PdBr2 (Pnnm): calculated and measured properties

Formation energy. Experiment gives -104 kJ/mol, or -0.359 eV/atom (formation enthalpy, PdCl2 type). Calculations give -0.371 eV/atom with r2SCAN+rVV10, -0.406 eV/atom with r²SCAN and -0.408 eV/atom with HSE06+D3.